{"compound": "orthorhombic La5Sn2Sb2", "space_group": "Cmce", "method": "r2SCAN+rVV10", "field gradient Vzz (Sn) [×10²¹ V/m²]": 13.7, "field gradient's asymmetry (Sn)": 0.15, "field gradient Vzz (Sb) [×10²¹ V/m²]": 4.71, "field gradient's asymmetry (Sb)": 0.97, "quadrupole coupling size (Sb) [MHz]": 61.9, "highest NQR line (Sb) [MHz]": 16.4}
{"compound": "hexagonal Zr6CoSi2", "space_group": "P-62m", "method": "r2SCAN", "field gradient Vzz (Co) [×10²¹ V/m²]": 8.92, "field gradient's asymmetry (Co)": 0.00, "quadrupole coupling size (Co) [MHz]": 90.5, "highest NQR line (Co) [MHz]": 19.4, "field gradient Vzz (Si) [×10²¹ V/m²]": 2.45, "field gradient's asymmetry (Si)": 0.00}
{"compound": "monoclinic Ca3Ge3Si", "space_group": "C2/m", "method": "r2SCAN", "field gradient Vzz (Si) [×10²¹ V/m²]": -2.54, "field gradient's asymmetry (Si)": 0.26}
{"compound": "hexagonal RaTiSi3O9", "space_group": "P-6c2", "method": "r2SCAN", "field gradient Vzz (Ra) [×10²¹ V/m²]": 35.8, "field gradient's asymmetry (Ra)": 0.00, "field gradient Vzz (Ti) [×10²¹ V/m²]": -0.68, "field gradient's asymmetry (Ti)": 0.00, "quadrupole coupling size (Ti) [MHz]": 4.04, "highest NQR line (Ti) [MHz]": 0.867}
{"compound": "monoclinic ordered La2PTe0.5S0.5", "space_group": "P2/m", "method": "r2SCAN+rVV10", "field gradient Vzz (Te) [×10²¹ V/m²]": -1.35, "field gradient's asymmetry (Te)": 0.97, "field gradient Vzz (S) [×10²¹ V/m²]": -0.29, "field gradient's asymmetry (S)": 0.74, "quadrupole coupling size (S) [MHz]": 0.493, "highest NQR line (S) [MHz]": 0.268}
{"compound": "monoclinic EuGe2O5", "space_group": "C2/c", "method": "r2SCAN", "field gradient Vzz (Eu) [×10²¹ V/m²]": 22.6, "field gradient's asymmetry (Eu)": 0.17, "quadrupole coupling size (Eu) [MHz]": 493, "highest NQR line (Eu) [MHz]": 147}
{"compound": "orthorhombic KLiWO4·H2O", "space_group": "Pbca", "method": "r2SCAN", "field gradient Vzz (K) [×10²¹ V/m²]": -0.68, "field gradient's asymmetry (K)": 0.83, "quadrupole coupling size (K) [MHz]": 0.992, "highest NQR line (K) [MHz]": 0.550, "field gradient Vzz (Li) [×10²¹ V/m²]": -0.056, "field gradient's asymmetry (Li)": 0.39}
{"compound": "hexagonal ordered Ti2Ge0.5Si0.5C", "space_group": "P-6m2", "method": "r2SCAN", "field gradient Vzz (Ge) [×10²¹ V/m²]": -21.4, "field gradient's asymmetry (Ge)": 0.00, "quadrupole coupling size (Ge) [MHz]": 101, "highest NQR line (Ge) [MHz]": 16.9, "field gradient Vzz (Si) [×10²¹ V/m²]": -8.52, "field gradient's asymmetry (Si)": 0.00}
{"compound": "tetragonal La2Pd4ZnAs3", "space_group": "P-4m2", "method": "r2SCAN", "field gradient Vzz (La) [×10²¹ V/m²]": -3.13, "field gradient's asymmetry (La)": 0.54, "quadrupole coupling size (La) [MHz]": 15.6, "highest NQR line (La) [MHz]": 3.24, "field gradient Vzz (Zn) [×10²¹ V/m²]": -0.27, "field gradient's asymmetry (Zn)": 0.00}
{"compound": "cubic PdSi64", "space_group": "P-43m", "method": "r2SCAN", "field gradient Vzz (Pd) [×10²¹ V/m²]": 0.00}
{"compound": "orthorhombic ordered YIn1.5Ga1.5", "space_group": "Pmmm", "method": "r2SCAN", "field gradient Vzz (Y) [×10²¹ V/m²]": -1.28, "field gradient's asymmetry (Y)": 0.80}
{"compound": "tetragonal Ag5AlF8", "space_group": "I-4", "method": "r2SCAN", "field gradient Vzz (Al) [×10²¹ V/m²]": -0.186, "field gradient's asymmetry (Al)": 0.00, "quadrupole coupling size (Al) [MHz]": 0.659, "highest NQR line (Al) [MHz]": 0.198}